Relaxed structures from a DFT study of Cu at the coincidence interface of Ir(111) with two sheets of graphene

They can include metastable forms and reference structures, such as a clean host or a free molecule. Learned potentials proposed many of the starting structures, and made any amorphous part.

A slab (C64CuIr77), relaxed in r2SCAN+rVV10 with the first 45 atoms held:
142
Lattice="9.4881 2.3477 0 -6.7772 7.0431 0 0 0 30.78" pbc="T T F"
C 3.389 1.554 9.831
C 5.76 2.142 9.831
C 3.05 2.923 9.815
C 1.695 3.314 9.831
C 5.421 3.511 9.815
C 4.066 3.901 9.806
C 6.437 4.489 9.831
C 1.356 4.683 9.834
C 3.727 5.27 9.815
C 2.372 5.661 9.831
C 6.098 5.858 9.834
C 4.743 6.248 9.831
C -2.033 8.207 9.834
C 1.017 0.967 9.86
C 0.678 2.336 9.852
C -0.678 2.728 9.856
C 8.132 2.728 9.86
C -1.017 4.097 9.853
C 7.792 4.097 9.852
C -2.373 4.488 9.854
C 0 5.075 9.854
C -2.712 5.858 9.853
C -4.067 6.249 9.856
C -0.339 6.445 9.853
C -1.695 6.837 9.854
C 2.033 7.031 9.852
C 0.677 7.423 9.856
C -4.405 7.619 9.852
C 4.404 7.618 9.852
C 3.049 8.009 9.86
C 0.338 8.793 9.852
C 2.71 9.379 9.871
Ir -1.356 2.334 13.305
Ir 1.353 2.339 13.306
Ir 4.063 2.337 13.309
Ir 6.775 2.333 13.306
Ir -2.71 4.682 13.305
Ir 0 4.686 13.305
Ir 2.712 4.686 13.309
Ir 5.422 4.681 13.309
Ir -4.069 7.033 13.305
Ir -1.358 7.031 13.305
Ir 1.357 7.033 13.305
Ir 4.069 7.032 13.306
Ir 2.71 9.379 13.304
C -0.319 1.353 6.485
C -1.675 1.744 6.484
C 2.053 1.94 6.481
C 0.697 2.331 6.484
C 4.425 2.527 6.478
C 3.069 2.918 6.478
C -2.014 3.114 6.483
C 6.797 3.114 6.482
C -3.369 3.505 6.481
C 5.441 3.505 6.478
C 0.358 3.701 6.483
C -0.997 4.092 6.484
C 2.73 4.288 6.478
C 1.375 4.679 6.481
C -3.708 4.874 6.483
C 5.102 4.874 6.478
C -5.063 5.266 6.484
C 3.747 5.266 6.478
C -1.336 5.461 6.484
C -2.691 5.852 6.484
C 1.036 6.048 6.483
C -0.319 6.439 6.484
C -5.402 6.635 6.485
C 3.408 6.635 6.481
C -6.758 7.026 6.486
C 2.053 7.026 6.484
C -3.03 7.222 6.483
C -4.386 7.613 6.484
C -0.658 7.809 6.483
C -2.014 8.2 6.481
C 1.714 8.396 6.485
C 0.358 8.787 6.484
Ir 0 1.553 15.472
Ir 2.71 1.555 15.476
Ir 5.421 1.554 15.476
Ir -1.355 3.902 15.478
Ir 1.354 3.902 15.473
Ir 4.066 3.902 15.477
Ir 6.777 3.902 15.473
Ir -5.418 6.248 15.484
Ir -2.71 6.25 15.471
Ir 2.707 6.249 15.484
Ir 0.001 6.251 15.471
Ir 5.422 6.25 15.472
Ir 1.356 8.603 15.484
Ir 1.353 0.776 17.675
Ir -2.709 3.123 17.677
Ir -0.004 3.122 17.678
Ir 2.71 3.12 17.677
Ir 5.421 3.122 17.677
Ir 8.131 3.123 17.68
Ir -4.064 5.468 17.68
Ir -1.355 5.465 17.677
Ir 1.353 5.467 17.68
Ir 4.069 5.469 17.675
Ir -2.711 7.816 17.676
Ir -0.002 7.813 17.675
Ir 2.71 7.817 17.673
Ir -1.357 2.331 19.898
Ir 1.344 2.342 19.909
Ir 4.066 2.337 19.901
Ir 6.776 2.334 19.901
Ir -2.714 4.688 19.897
Ir 0.006 4.686 19.898
Ir 2.714 4.685 19.901
Ir 5.433 4.693 19.909
Ir -4.067 7.035 19.901
Ir -1.353 7.019 19.909
Ir 1.357 7.034 19.901
Ir 4.065 7.034 19.901
Ir 2.711 9.378 19.901
Cu -1.356 3.903 22.046
Ir -0.015 1.554 22.106
Ir 2.711 1.555 22.105
Ir 5.423 1.553 22.105
Ir 1.351 3.895 22.107
Ir 4.067 3.904 22.105
Ir 6.771 3.912 22.108
Ir 0.011 6.239 22.106
Ir 2.716 6.25 22.095
Ir -5.423 6.256 22.096
Ir -2.702 6.251 22.107
Ir 5.426 6.266 22.105
Ir 1.352 8.596 22.096
Ir -2.695 3.14 24.235
Ir -0.023 3.126 24.236
Ir -1.347 5.447 24.236
Ir 1.35 0.772 24.266
Ir 2.717 3.127 24.269
Ir 5.425 3.113 24.268
Ir 8.127 3.136 24.257
Ir -4.051 5.468 24.257
Ir 1.348 5.457 24.258
Ir 4.067 5.475 24.265
Ir -2.717 7.82 24.268
Ir 0.006 7.813 24.266
Ir 2.711 7.817 24.263

A slab (C64CuIr78), relaxed in r2SCAN+rVV10 with the first 45 atoms held:
143
Lattice="9.4881 2.3477 0 -6.7772 7.0431 0 0 0 30.78" pbc="T T F"
C 3.389 1.554 9.831
C 5.76 2.142 9.831
C 3.05 2.923 9.815
C 1.695 3.314 9.831
C 5.421 3.511 9.815
C 4.066 3.901 9.806
C 6.437 4.489 9.831
C 1.356 4.683 9.834
C 3.727 5.27 9.815
C 2.372 5.661 9.831
C 6.098 5.858 9.834
C 4.743 6.248 9.831
C -2.033 8.207 9.834
C 1.017 0.967 9.86
C 0.678 2.336 9.852
C -0.678 2.728 9.856
C 8.132 2.728 9.86
C -1.017 4.097 9.853
C 7.792 4.097 9.852
C -2.373 4.488 9.854
C 0 5.075 9.854
C -2.712 5.858 9.853
C -4.067 6.249 9.856
C -0.339 6.445 9.853
C -1.695 6.837 9.854
C 2.033 7.031 9.852
C 0.677 7.423 9.856
C -4.405 7.619 9.852
C 4.404 7.618 9.852
C 3.049 8.009 9.86
C 0.338 8.793 9.852
C 2.71 9.379 9.871
Ir -1.356 2.334 13.305
Ir 1.353 2.339 13.306
Ir 4.063 2.337 13.309
Ir 6.775 2.333 13.306
Ir -2.71 4.682 13.305
Ir 0 4.686 13.305
Ir 2.712 4.686 13.309
Ir 5.422 4.681 13.309
Ir -4.069 7.033 13.305
Ir -1.358 7.031 13.305
Ir 1.357 7.033 13.305
Ir 4.069 7.032 13.306
Ir 2.71 9.379 13.304
C 0.03 0.012 6.482
C 2.402 0.599 6.479
C 4.774 1.186 6.477
C -0.309 1.381 6.481
C -1.664 1.773 6.479
C 7.146 1.773 6.479
C 2.063 1.968 6.477
C 0.708 2.36 6.479
C 4.436 2.555 6.473
C 3.08 2.946 6.473
C -2.003 3.142 6.479
C 6.808 3.142 6.477
C -3.358 3.533 6.477
C 5.452 3.533 6.474
C 0.369 3.729 6.479
C -0.986 4.12 6.48
C 2.741 4.316 6.473
C 1.386 4.707 6.477
C -3.697 4.903 6.479
C 5.113 4.903 6.474
C -5.053 5.294 6.479
C 3.758 5.294 6.474
C -1.325 5.49 6.48
C -2.681 5.881 6.48
C 1.047 6.077 6.479
C -0.308 6.468 6.48
C -5.391 6.664 6.481
C 3.419 6.664 6.477
C 2.064 7.055 6.479
C -3.019 7.251 6.478
C -0.647 7.838 6.479
C 1.725 8.425 6.481
Ir 0.001 1.554 15.476
Ir 2.711 1.554 15.478
Ir 5.423 1.554 15.477
Ir -1.355 3.902 15.475
Ir 1.356 3.902 15.476
Ir 4.067 3.902 15.477
Ir 6.779 3.902 15.476
Ir -2.711 6.25 15.476
Ir -5.421 6.251 15.477
Ir 0 6.25 15.477
Ir 2.712 6.251 15.476
Ir 5.423 6.251 15.478
Ir 1.356 8.598 15.476
Ir 1.354 0.775 17.679
Ir -2.712 3.118 17.678
Ir 0.001 3.121 17.677
Ir 2.71 3.122 17.678
Ir 5.421 3.121 17.677
Ir 8.133 3.121 17.679
Ir -4.068 5.466 17.677
Ir -1.353 5.468 17.677
Ir 1.357 5.468 17.677
Ir 4.066 5.467 17.677
Ir -2.712 7.819 17.677
Ir 0.003 7.816 17.679
Ir 2.711 7.815 17.678
Ir -1.353 2.337 19.904
Ir 1.358 2.334 19.903
Ir 4.068 2.335 19.904
Ir 6.778 2.337 19.904
Ir -2.704 4.687 19.897
Ir 0.001 4.686 19.903
Ir 2.713 4.684 19.905
Ir 5.426 4.686 19.903
Ir -4.064 7.026 19.898
Ir -1.359 7.035 19.897
Ir 1.354 7.033 19.903
Ir 4.07 7.033 19.904
Ir 2.713 9.379 19.905
Ir 0.002 1.558 22.107
Ir 2.713 1.562 22.109
Ir 5.423 1.558 22.108
Ir -1.351 3.902 22.108
Ir 1.362 3.905 22.111
Ir 4.064 3.906 22.111
Ir 6.776 3.902 22.107
Ir -5.423 6.249 22.109
Ir 0.007 6.247 22.109
Ir 2.712 6.245 22.111
Ir 5.418 6.248 22.109
Ir -2.709 6.25 22.105
Ir 1.36 8.596 22.107
Ir 1.356 0.77 24.273
Ir -2.705 3.121 24.273
Ir -0.003 3.114 24.279
Ir 2.716 3.077 24.295
Ir 5.434 3.12 24.279
Ir 8.135 3.121 24.275
Ir -4.059 5.472 24.271
Ir -1.357 5.47 24.271
Ir 1.319 5.489 24.294
Ir 4.106 5.493 24.295
Ir -2.707 7.811 24.272
Ir 0.001 7.819 24.273
Ir 2.711 7.826 24.279
Cu 2.714 4.686 26.191

A slab (C64CuIr78), relaxed in r2SCAN+rVV10 with the first 45 atoms held:
143
Lattice="9.4881 2.3477 0 -6.7772 7.0431 0 0 0 30.78" pbc="T T F"
C 3.389 1.554 9.831
C 5.76 2.142 9.831
C 3.05 2.923 9.815
C 1.695 3.314 9.831
C 5.421 3.511 9.815
C 4.066 3.901 9.806
C 6.437 4.489 9.831
C 1.356 4.683 9.834
C 3.727 5.27 9.815
C 2.372 5.661 9.831
C 6.098 5.858 9.834
C 4.743 6.248 9.831
C -2.033 8.207 9.834
C 1.017 0.967 9.86
C 0.678 2.336 9.852
C -0.678 2.728 9.856
C 8.132 2.728 9.86
C -1.017 4.097 9.853
C 7.792 4.097 9.852
C -2.373 4.488 9.854
C 0 5.075 9.854
C -2.712 5.858 9.853
C -4.067 6.249 9.856
C -0.339 6.445 9.853
C -1.695 6.837 9.854
C 2.033 7.031 9.852
C 0.677 7.423 9.856
C -4.405 7.619 9.852
C 4.404 7.618 9.852
C 3.049 8.009 9.86
C 0.338 8.793 9.852
C 2.71 9.379 9.871
Ir -1.356 2.334 13.305
Ir 1.353 2.339 13.306
Ir 4.063 2.337 13.309
Ir 6.775 2.333 13.306
Ir -2.71 4.682 13.305
Ir 0 4.686 13.305
Ir 2.712 4.686 13.309
Ir 5.422 4.681 13.309
Ir -4.069 7.033 13.305
Ir -1.358 7.031 13.305
Ir 1.357 7.033 13.305
Ir 4.069 7.032 13.306
Ir 2.71 9.379 13.304
Cu 3.563 5.931 4.416
C 3.739 5.222 6.419
C 3.395 6.611 6.42
C -0.33 1.318 6.5
C 2.041 1.905 6.5
C 0.686 2.297 6.502
C 4.414 2.491 6.487
C 3.057 2.88 6.489
C -2.023 3.079 6.503
C 6.787 3.079 6.5
C 5.433 3.468 6.489
C 0.346 3.666 6.503
C -1.008 4.059 6.508
C 7.803 4.058 6.502
C 2.713 4.244 6.473
C 1.361 4.643 6.492
C -3.716 4.843 6.494
C 5.102 4.835 6.473
C -1.347 5.427 6.508
C -2.701 5.82 6.504
C 6.112 5.819 6.492
C 1.021 6.015 6.494
C -0.332 6.406 6.504
C -5.412 6.605 6.496
C 2.031 6.998 6.478
C -3.041 7.189 6.5
C -4.395 7.581 6.503
C 4.421 7.59 6.478
C -0.669 7.775 6.5
C -2.025 8.167 6.496
C 1.7 8.365 6.496
C 0.346 8.754 6.503
C 2.719 9.342 6.495
Ir 0 1.554 15.477
Ir 2.71 1.554 15.477
Ir 5.422 1.554 15.477
Ir -1.355 3.902 15.476
Ir 1.355 3.902 15.477
Ir 4.067 3.902 15.478
Ir 6.778 3.902 15.477
Ir -2.711 6.25 15.476
Ir -5.422 6.25 15.477
Ir 0 6.251 15.476
Ir 2.711 6.251 15.477
Ir 5.422 6.25 15.477
Ir 1.356 8.598 15.477
Ir 1.355 0.773 17.679
Ir -2.711 3.121 17.678
Ir 0 3.121 17.678
Ir 2.711 3.121 17.679
Ir 5.422 3.121 17.679
Ir 8.133 3.121 17.679
Ir -4.066 5.469 17.678
Ir -1.356 5.469 17.677
Ir 1.355 5.469 17.678
Ir 4.066 5.469 17.679
Ir -2.711 7.816 17.678
Ir 0 7.816 17.678
Ir 2.711 7.816 17.679
Ir -1.354 2.336 19.904
Ir 1.357 2.337 19.905
Ir 4.068 2.336 19.904
Ir 6.779 2.336 19.904
Ir -2.709 4.684 19.904
Ir 0.001 4.684 19.904
Ir 2.712 4.684 19.904
Ir 5.423 4.684 19.904
Ir -4.065 7.032 19.904
Ir -1.354 7.032 19.904
Ir 1.357 7.032 19.904
Ir 4.068 7.032 19.904
Ir 2.712 9.38 19.905
Ir 0.001 1.555 22.108
Ir 2.712 1.555 22.108
Ir 5.423 1.555 22.108
Ir -1.355 3.903 22.108
Ir 1.356 3.903 22.108
Ir 4.067 3.903 22.108
Ir 6.778 3.903 22.108
Ir -5.421 6.25 22.108
Ir -2.71 6.25 22.108
Ir 0.001 6.25 22.108
Ir 2.712 6.25 22.108
Ir 5.423 6.25 22.108
Ir 1.356 8.598 22.108
Ir 1.357 0.774 24.276
Ir -2.709 3.121 24.276
Ir 0.002 3.122 24.276
Ir 2.713 3.122 24.276
Ir 5.423 3.121 24.276
Ir 8.134 3.121 24.276
Ir -4.065 5.469 24.276
Ir -1.354 5.469 24.276
Ir 1.357 5.469 24.276
Ir 4.068 5.469 24.276
Ir -2.709 7.817 24.276
Ir 0.002 7.817 24.276
Ir 2.713 7.817 24.276

A slab (C64CuIr78), relaxed in r2SCAN+rVV10 with the first 45 atoms held:
143
Lattice="9.4881 2.3477 0 -6.7772 7.0431 0 0 0 30.78" pbc="T T F"
C 3.389 1.554 9.831
C 5.76 2.142 9.831
C 3.05 2.923 9.815
C 1.695 3.314 9.831
C 5.421 3.511 9.815
C 4.066 3.901 9.806
C 6.437 4.489 9.831
C 1.356 4.683 9.834
C 3.727 5.27 9.815
C 2.372 5.661 9.831
C 6.098 5.858 9.834
C 4.743 6.248 9.831
C -2.033 8.207 9.834
C 1.017 0.967 9.86
C 0.678 2.336 9.852
C -0.678 2.728 9.856
C 8.132 2.728 9.86
C -1.017 4.097 9.853
C 7.792 4.097 9.852
C -2.373 4.488 9.854
C 0 5.075 9.854
C -2.712 5.858 9.853
C -4.067 6.249 9.856
C -0.339 6.445 9.853
C -1.695 6.837 9.854
C 2.033 7.031 9.852
C 0.677 7.423 9.856
C -4.405 7.619 9.852
C 4.404 7.618 9.852
C 3.049 8.009 9.86
C 0.338 8.793 9.852
C 2.71 9.379 9.871
Ir -1.356 2.334 13.305
Ir 1.353 2.339 13.306
Ir 4.063 2.337 13.309
Ir 6.775 2.333 13.306
Ir -2.71 4.682 13.305
Ir 0 4.686 13.305
Ir 2.712 4.686 13.309
Ir 5.422 4.681 13.309
Ir -4.069 7.033 13.305
Ir -1.358 7.031 13.305
Ir 1.357 7.033 13.305
Ir 4.069 7.032 13.306
Ir 2.71 9.379 13.304
Cu -5.256 5.931 4.419
C -5.426 6.612 6.422
C 4.405 7.571 6.423
C -0.344 1.323 6.494
C 2.032 1.911 6.491
C 0.675 2.3 6.492
C 4.403 2.494 6.494
C 3.049 2.886 6.496
C -2.034 3.08 6.501
C 6.775 3.081 6.497
C 5.419 3.473 6.492
C 0.337 3.667 6.497
C -1.019 4.059 6.501
C 7.79 4.059 6.501
C 2.708 4.253 6.495
C 1.353 4.645 6.498
C -3.719 4.836 6.476
C 5.081 4.839 6.485
C 3.724 5.229 6.487
C -1.356 5.428 6.503
C -2.709 5.819 6.494
C 6.1 5.816 6.491
C 1.013 6.014 6.502
C -0.341 6.407 6.507
C 3.38 6.592 6.475
C 2.027 6.991 6.493
C -3.049 7.191 6.492
C -4.4 7.591 6.477
C -0.68 7.775 6.505
C -2.034 8.168 6.5
C 1.688 8.363 6.494
C 0.335 8.755 6.502
C 2.698 9.347 6.479
Ir 0 1.554 15.477
Ir 2.71 1.554 15.477
Ir 5.422 1.554 15.477
Ir -1.355 3.902 15.476
Ir 1.355 3.902 15.477
Ir 4.067 3.902 15.478
Ir 6.778 3.902 15.477
Ir -2.711 6.25 15.476
Ir -5.422 6.25 15.477
Ir 0 6.251 15.476
Ir 2.711 6.251 15.477
Ir 5.422 6.25 15.477
Ir 1.356 8.598 15.477
Ir 1.355 0.773 17.679
Ir -2.711 3.121 17.678
Ir -0.001 3.121 17.678
Ir 2.71 3.121 17.679
Ir 5.422 3.121 17.679
Ir 8.133 3.121 17.679
Ir -4.066 5.469 17.678
Ir -1.356 5.469 17.677
Ir 1.355 5.469 17.678
Ir 4.066 5.469 17.679
Ir -2.711 7.816 17.678
Ir 0 7.816 17.678
Ir 2.711 7.816 17.679
Ir -1.354 2.336 19.904
Ir 1.357 2.337 19.905
Ir 4.068 2.336 19.904
Ir 6.779 2.336 19.904
Ir -2.709 4.684 19.904
Ir 0.001 4.684 19.904
Ir 2.712 4.684 19.904
Ir 5.423 4.684 19.904
Ir -4.065 7.032 19.904
Ir -1.354 7.032 19.904
Ir 1.357 7.032 19.904
Ir 4.068 7.032 19.904
Ir 2.712 9.38 19.905
Ir 0.001 1.555 22.108
Ir 2.712 1.555 22.108
Ir 5.423 1.555 22.108
Ir -1.355 3.903 22.108
Ir 1.356 3.903 22.108
Ir 4.067 3.903 22.108
Ir 6.778 3.903 22.108
Ir -5.421 6.25 22.108
Ir -2.71 6.25 22.108
Ir 0.001 6.25 22.108
Ir 2.712 6.25 22.108
Ir 5.423 6.25 22.108
Ir 1.356 8.598 22.108
Ir 1.357 0.774 24.276
Ir -2.709 3.121 24.276
Ir 0.002 3.122 24.276
Ir 2.713 3.122 24.276
Ir 5.423 3.121 24.276
Ir 8.134 3.121 24.276
Ir -4.065 5.469 24.276
Ir -1.354 5.469 24.276
Ir 1.357 5.469 24.276
Ir 4.068 5.469 24.276
Ir -2.709 7.817 24.276
Ir 0.002 7.817 24.276
Ir 2.713 7.817 24.276

A slab (C64CuIr78, net moment 0.8 μB), relaxed in r2SCAN+rVV10 with the first 45 atoms held:
143
Lattice="9.4881 2.3477 0 -6.7772 7.0431 0 0 0 30.78" pbc="T T F"
C 3.389 1.554 9.831
C 5.76 2.142 9.831
C 3.05 2.923 9.815
C 1.695 3.314 9.831
C 5.421 3.511 9.815
C 4.066 3.901 9.806
C 6.437 4.489 9.831
C 1.356 4.683 9.834
C 3.727 5.27 9.815
C 2.372 5.661 9.831
C 6.098 5.858 9.834
C 4.743 6.248 9.831
C -2.033 8.207 9.834
C 1.017 0.967 9.86
C 0.678 2.336 9.852
C -0.678 2.728 9.856
C 8.132 2.728 9.86
C -1.017 4.097 9.853
C 7.792 4.097 9.852
C -2.373 4.488 9.854
C 0 5.075 9.854
C -2.712 5.858 9.853
C -4.067 6.249 9.856
C -0.339 6.445 9.853
C -1.695 6.837 9.854
C 2.033 7.031 9.852
C 0.677 7.423 9.856
C -4.405 7.619 9.852
C 4.404 7.618 9.852
C 3.049 8.009 9.86
C 0.338 8.793 9.852
C 2.71 9.379 9.871
Ir -1.356 2.334 13.305
Ir 1.353 2.339 13.306
Ir 4.063 2.337 13.309
Ir 6.775 2.333 13.306
Ir -2.71 4.682 13.305
Ir 0 4.686 13.305
Ir 2.712 4.686 13.309
Ir 5.422 4.681 13.309
Ir -4.069 7.033 13.305
Ir -1.358 7.031 13.305
Ir 1.357 7.033 13.305
Ir 4.069 7.032 13.306
Ir 2.71 9.379 13.304
Cu 3.546 5.928 4.409
C 3.721 5.223 6.427
C 3.378 6.609 6.429
C -0.347 1.318 6.493
C 2.024 1.904 6.491
C 0.669 2.296 6.494
C 4.397 2.491 6.479
C 3.041 2.88 6.481
C -2.04 3.079 6.496
C 6.77 3.079 6.491
C 5.416 3.467 6.481
C 0.329 3.665 6.497
C -1.025 4.058 6.501
C 7.786 4.057 6.494
C 2.696 4.244 6.47
C 1.344 4.642 6.488
C -3.733 4.842 6.489
C 5.084 4.835 6.469
C -1.364 5.426 6.5
C -2.718 5.819 6.497
C 6.095 5.818 6.487
C 1.004 6.014 6.489
C -0.349 6.405 6.497
C -5.429 6.604 6.488
C 2.015 6.996 6.474
C -3.058 7.188 6.492
C -4.412 7.58 6.493
C 4.404 7.588 6.474
C -0.687 7.775 6.492
C -2.042 8.166 6.488
C 1.683 8.364 6.488
C 0.329 8.753 6.493
C 2.702 9.341 6.488
Ir 0 1.554 15.477
Ir 2.71 1.554 15.477
Ir 5.422 1.554 15.477
Ir -1.355 3.902 15.476
Ir 1.355 3.902 15.477
Ir 4.067 3.902 15.478
Ir 6.778 3.902 15.477
Ir -2.711 6.25 15.476
Ir -5.422 6.25 15.477
Ir 0 6.251 15.476
Ir 2.711 6.251 15.477
Ir 5.422 6.25 15.477
Ir 1.356 8.598 15.477
Ir 1.355 0.773 17.679
Ir -2.711 3.121 17.678
Ir 0 3.121 17.678
Ir 2.711 3.121 17.679
Ir 5.422 3.121 17.679
Ir 8.133 3.121 17.679
Ir -4.066 5.469 17.678
Ir -1.356 5.469 17.677
Ir 1.355 5.469 17.678
Ir 4.066 5.469 17.679
Ir -2.711 7.816 17.678
Ir 0 7.816 17.678
Ir 2.711 7.816 17.679
Ir -1.354 2.336 19.904
Ir 1.357 2.337 19.905
Ir 4.068 2.336 19.904
Ir 6.779 2.336 19.905
Ir -2.709 4.684 19.904
Ir 0.001 4.684 19.904
Ir 2.712 4.684 19.904
Ir 5.423 4.684 19.904
Ir -4.065 7.032 19.904
Ir -1.354 7.032 19.904
Ir 1.357 7.032 19.904
Ir 4.068 7.032 19.905
Ir 2.712 9.38 19.905
Ir 0.001 1.555 22.108
Ir 2.712 1.555 22.108
Ir 5.423 1.555 22.108
Ir -1.355 3.903 22.108
Ir 1.356 3.903 22.108
Ir 4.067 3.903 22.108
Ir 6.778 3.903 22.108
Ir -5.421 6.25 22.108
Ir -2.71 6.25 22.108
Ir 0.001 6.25 22.108
Ir 2.712 6.25 22.108
Ir 5.423 6.25 22.108
Ir 1.356 8.598 22.108
Ir 1.357 0.774 24.276
Ir -2.709 3.121 24.276
Ir 0.002 3.121 24.276
Ir 2.713 3.121 24.276
Ir 5.423 3.121 24.276
Ir 8.134 3.121 24.276
Ir -4.065 5.469 24.276
Ir -1.354 5.469 24.276
Ir 1.357 5.469 24.276
Ir 4.068 5.469 24.276
Ir -2.709 7.817 24.276
Ir 0.002 7.817 24.276
Ir 2.713 7.817 24.276
